Calculated properties

formula  space group  method  remark  result
TlK4CuO2S  P4/mmm  LDA  -  single-crystal elastic constant C33 88.45 GPa; single-crystal elastic constant C44 7.24 GPa; Poisson's ratio from the Hill-averaged bulk and shear moduli 0.336; polycrystalline longitudinal sound velocity 3.768 km/s; transverse elastic wave velocity in the polycrystal 1.872 km/s; Debye temperature Θ_D from the average sound velocity 213.8 K
trigonal lithium hexafluoroplumbate  P-31m, trigonal  PBEsol  -  single-crystal elastic constant C33 99.21 GPa; single-crystal elastic constant C44 43.82 GPa; Poisson's ratio from the Hill-averaged bulk and shear moduli 0.258; polycrystalline longitudinal sound velocity 4.303 km/s; transverse elastic wave velocity in the polycrystal 2.457 km/s; Debye temperature Θ_D from the average sound velocity 361.2 K
scheelite-type scandium vanadate  I41/a, tetragonal  PBEsol  -  single-crystal elastic constant C33 235.3 GPa; single-crystal elastic constant C44 44.49 GPa; Poisson's ratio from the Hill-averaged bulk and shear moduli 0.395; polycrystalline longitudinal sound velocity 7.223 km/s; transverse elastic wave velocity in the polycrystal 3.007 km/s; Debye temperature Θ_D from the average sound velocity 465.2 K
hexagonal La2ZnAgGe2  P-6m2, hexagonal  PBEsol  -  single-crystal elastic constant C33 69.32 GPa; single-crystal elastic constant C44 42.97 GPa; Drude plasma energy ħω_p averaged over directions 2.810 eV; in-plane Drude plasma frequency 2.906 eV; free-carrier plasma energy in the c direction 2.607 eV; ⟨ρλ⟩ (orientational average) 18.67 10⁻¹⁶ Ω m²
tetragonal BaMg2Cu2  I4/mmm, tetragonal  PBEsol  -  single-crystal elastic constant C33 62.80 GPa; single-crystal elastic constant C44 18.69 GPa; Poisson's ratio from the Hill-averaged bulk and shear moduli 0.321; polycrystalline longitudinal sound velocity 3.749 km/s; transverse elastic wave velocity in the polycrystal 1.924 km/s; Debye temperature Θ_D from the average sound velocity 226.5 K
trigonal In2B2PSb3  P3m1, trigonal  PBEsol  -  single-crystal elastic constant C33 147.4 GPa; single-crystal elastic constant C44 24.11 GPa; Poisson's ratio from the Hill-averaged bulk and shear moduli 0.315; Vickers hardness H_V from an empirical formula 4.187 GPa; polycrystalline longitudinal sound velocity 4.214 km/s; transverse elastic wave velocity in the polycrystal 2.189 km/s
trigonal strontium zinc oxide  P3121, trigonal  HISS  -  single-crystal elastic constant C33 145.8 GPa; single-crystal elastic constant C44 38.24 GPa; maximum zone-centre vibrational frequency of the computational cell 670.5 cm-1; Poisson's ratio from the Hill-averaged bulk and shear moduli 0.347; polycrystalline longitudinal sound velocity 5.532 km/s; transverse elastic wave velocity in the polycrystal 2.675 km/s
AlIn2GaO6  P-6m2  PBEsol  -  single-crystal elastic constant C33 297.5 GPa; single-crystal elastic constant C44 102.0 GPa; Poisson's ratio from the Hill-averaged bulk and shear moduli 0.310; polycrystalline longitudinal sound velocity 6.957 km/s; transverse elastic wave velocity in the polycrystal 3.647 km/s; Debye temperature Θ_D from the average sound velocity 542.3 K
tetragonal HfNbO4  I-4m2, tetragonal  PBEsol  -  single-crystal elastic constant C33 159.8 GPa; single-crystal elastic constant C44 19.49 GPa; Poisson's ratio from the Hill-averaged bulk and shear moduli 0.424; polycrystalline longitudinal sound velocity 5.612 km/s; transverse elastic wave velocity in the polycrystal 2.040 km/s; Debye temperature Θ_D from the average sound velocity 289.7 K
V2Mo3  R-3m  PBEsol  -  single-crystal elastic constant C33 337.4 GPa; single-crystal elastic constant C44 118.5 GPa; Drude plasma energy ħω_p averaged over directions 6.582 eV; in-plane Drude plasma frequency 6.712 eV; free-carrier plasma energy in the c direction 6.315 eV; ⟨ρλ⟩ (orientational average) 7.419 10⁻¹⁶ Ω m²
rhombohedral ordered Mg0.5Cd0.5O  R-3m, rhombohedral  r2SCAN  -  single-crystal elastic constant C33 295.0 GPa; single-crystal elastic constant C44 68.25 GPa; Poisson's ratio from the Hill-averaged bulk and shear moduli 0.286; polycrystalline longitudinal sound velocity 6.439 km/s; transverse elastic wave velocity in the polycrystal 3.525 km/s; Debye temperature Θ_D from the average sound velocity 522.8 K
tetragonal Ti3W2V  P4/mmm, tetragonal  PBEsol  not the ground state; doubtful  single-crystal elastic constant C33 227.9 GPa; single-crystal elastic constant C44 36.45 GPa; Poisson's ratio from the Hill-averaged bulk and shear moduli 0.405; polycrystalline longitudinal sound velocity 4.758 km/s; transverse elastic wave velocity in the polycrystal 1.906 km/s; Debye temperature Θ_D from the average sound velocity 259.2 K
hexagonal MgRuAs  P-62m, hexagonal  PBEsol  -  single-crystal elastic constant C33 167.5 GPa; single-crystal elastic constant C44 59.66 GPa; Poisson's ratio from the Hill-averaged bulk and shear moduli 0.321; polycrystalline longitudinal sound velocity 5.570 km/s; transverse elastic wave velocity in the polycrystal 2.859 km/s; Debye temperature Θ_D from the average sound velocity 383.3 K
Mg2CdZnO4  R-3m  PBEsol  -  single-crystal elastic constant C33 296.3 GPa; single-crystal elastic constant C44 63.29 GPa; Poisson's ratio from the Hill-averaged bulk and shear moduli 0.298; polycrystalline longitudinal sound velocity 6.673 km/s; transverse elastic wave velocity in the polycrystal 3.579 km/s; Debye temperature Θ_D from the average sound velocity 546.1 K
HfTiSi  P4/nmm  PBEsol  -  single-crystal elastic constant C33 312.7 GPa; single-crystal elastic constant C44 95.18 GPa; Drude plasma energy ħω_p averaged over directions 3.859 eV; in-plane Drude plasma frequency 4.166 eV; free-carrier plasma energy in the c direction 3.154 eV; ⟨ρλ⟩ (orientational average) 11.85 10⁻¹⁶ Ω m²
trigonal VHfWC3  P-3m1, trigonal  PBEsol  -  single-crystal elastic constant C33 563.6 GPa; single-crystal elastic constant C44 247.5 GPa; Poisson's ratio from the Hill-averaged bulk and shear moduli 0.222; polycrystalline longitudinal sound velocity 7.073 km/s; transverse elastic wave velocity in the polycrystal 4.228 km/s; Debye temperature Θ_D from the average sound velocity 639.5 K
tetragonal LaPtGe3  I4mm, tetragonal  PBEsol  -  single-crystal elastic constant C33 156.1 GPa; single-crystal elastic constant C44 44.20 GPa; Drude plasma energy ħω_p averaged over directions 4.569 eV; in-plane Drude plasma frequency 5.187 eV; free-carrier plasma energy in the c direction 2.973 eV; ⟨ρλ⟩ (orientational average) 19.22 10⁻¹⁶ Ω m²
rhombohedral YScSb2  R-3m, rhombohedral  r2SCAN  -  single-crystal elastic constant C33 105.0 GPa; single-crystal elastic constant C44 52.79 GPa; Poisson's ratio from the Hill-averaged bulk and shear moduli 0.249; polycrystalline longitudinal sound velocity 4.608 km/s; transverse elastic wave velocity in the polycrystal 2.665 km/s; Debye temperature Θ_D from the average sound velocity 291.1 K
tetragonal V6WPt  I4/mmm, tetragonal  PBEsol  -  single-crystal elastic constant C33 386.5 GPa; single-crystal elastic constant C44 87.42 GPa; Poisson's ratio from the Hill-averaged bulk and shear moduli 0.318; polycrystalline longitudinal sound velocity 5.870 km/s; transverse elastic wave velocity in the polycrystal 3.031 km/s; Debye temperature Θ_D from the average sound velocity 425.5 K
trigonal Ga2AlBSb4  P3m1, trigonal  PBEsol  -  single-crystal elastic constant C33 140.8 GPa; single-crystal elastic constant C44 27.80 GPa; Poisson's ratio from the Hill-averaged bulk and shear moduli 0.260; Vickers hardness H_V from an empirical formula 5.099 GPa; polycrystalline longitudinal sound velocity 4.422 km/s; transverse elastic wave velocity in the polycrystal 2.518 km/s
trigonal KGeO6I  P312, trigonal  PBEsol  -  single-crystal elastic constant C33 52.01 GPa; single-crystal elastic constant C44 15.81 GPa; Poisson's ratio from the Hill-averaged bulk and shear moduli 0.280; polycrystalline longitudinal sound velocity 4.902 km/s; transverse elastic wave velocity in the polycrystal 2.710 km/s; Debye temperature Θ_D from the average sound velocity 366.3 K
Zr2Ti2SnSb  I4mm  PBEsol  -  single-crystal elastic constant C33 214.8 GPa; single-crystal elastic constant C44 58.55 GPa; Poisson's ratio from the Hill-averaged bulk and shear moduli 0.302; polycrystalline longitudinal sound velocity 5.257 km/s; transverse elastic wave velocity in the polycrystal 2.798 km/s; Debye temperature Θ_D from the average sound velocity 342.2 K
tetragonal Mg2ScCu3  P4/mmm, tetragonal  PBEsol  -  single-crystal elastic constant C33 101.1 GPa; single-crystal elastic constant C44 58.58 GPa; Poisson's ratio from the Hill-averaged bulk and shear moduli 0.305; polycrystalline longitudinal sound velocity 5.040 km/s; transverse elastic wave velocity in the polycrystal 2.669 km/s; Debye temperature Θ_D from the average sound velocity 355.2 K
CaAgIn  I4/mmm  PBEsol  -  single-crystal elastic constant C33 86.48 GPa; single-crystal elastic constant C44 17.63 GPa; Drude plasma energy ħω_p averaged over directions 4.501 eV; in-plane Drude plasma frequency 5.344 eV; free-carrier plasma energy in the c direction 1.917 eV; ⟨ρλ⟩ (orientational average) 17.54 10⁻¹⁶ Ω m²
hexagonal ZrCuGe  P63/mmc, hexagonal  HISS  -  single-crystal elastic constant C33 179.0 GPa; single-crystal elastic constant C44 103.3 GPa; Poisson's ratio from the Hill-averaged bulk and shear moduli 0.251; polycrystalline longitudinal sound velocity 5.808 km/s; transverse elastic wave velocity in the polycrystal 3.350 km/s; Debye temperature Θ_D from the average sound velocity 438.1 K
hexagonal Mo4RuAlN2  P-6m2, hexagonal  PBEsol  -  single-crystal elastic constant C33 474.5 GPa; single-crystal elastic constant C44 112.8 GPa; Poisson's ratio from the Hill-averaged bulk and shear moduli 0.335; polycrystalline longitudinal sound velocity 6.771 km/s; transverse elastic wave velocity in the polycrystal 3.372 km/s; Debye temperature Θ_D from the average sound velocity 487.1 K
tetragonal Ta2TiC3  I4/mmm, tetragonal  r2SCAN  -  single-crystal elastic constant C33 635.5 GPa; single-crystal elastic constant C44 201.1 GPa; Poisson's ratio from the Hill-averaged bulk and shear moduli 0.208; polycrystalline longitudinal sound velocity 7.358 km/s; transverse elastic wave velocity in the polycrystal 4.468 km/s; Debye temperature Θ_D from the average sound velocity 663.7 K
hexagonal TaNiP  P63/mmc, hexagonal  HSE06  -  single-crystal elastic constant C33 332.1 GPa; single-crystal elastic constant C44 133.3 GPa; Poisson's ratio from the Hill-averaged bulk and shear moduli 0.313; polycrystalline longitudinal sound velocity 5.852 km/s; transverse elastic wave velocity in the polycrystal 3.055 km/s; Debye temperature Θ_D from the average sound velocity 431.5 K
rhombohedral Ba2In3Ge  R-3m, rhombohedral  HSE06  -  single-crystal elastic constant C33 59.85 GPa; single-crystal elastic constant C44 27.90 GPa; Poisson's ratio from the Hill-averaged bulk and shear moduli 0.212; polycrystalline longitudinal sound velocity 3.364 km/s; transverse elastic wave velocity in the polycrystal 2.034 km/s; Debye temperature Θ_D from the average sound velocity 216.7 K
WRh4Al3  P4/mmm  PBEsol  -  single-crystal elastic constant C33 344.2 GPa; single-crystal elastic constant C44 151.7 GPa; Poisson's ratio from the Hill-averaged bulk and shear moduli 0.270; polycrystalline longitudinal sound velocity 6.266 km/s; transverse elastic wave velocity in the polycrystal 3.519 km/s; Debye temperature Θ_D from the average sound velocity 490.5 K
trigonal InLaPt2Al2  P-3m1, trigonal  PBEsol  -  single-crystal elastic constant C33 121.2 GPa; single-crystal elastic constant C44 38.99 GPa; Poisson's ratio from the Hill-averaged bulk and shear moduli 0.337; polycrystalline longitudinal sound velocity 4.084 km/s; transverse elastic wave velocity in the polycrystal 2.026 km/s; Debye temperature Θ_D from the average sound velocity 250.7 K
tetragonal Ag2CdPbTe4  I-42m, tetragonal  HSEsol  -  single-crystal elastic constant C33 54.34 GPa; single-crystal elastic constant C44 19.64 GPa; Poisson's ratio from the Hill-averaged bulk and shear moduli 0.357; polycrystalline longitudinal sound velocity 3.097 km/s; transverse elastic wave velocity in the polycrystal 1.458 km/s; Debye temperature Θ_D from the average sound velocity 151.7 K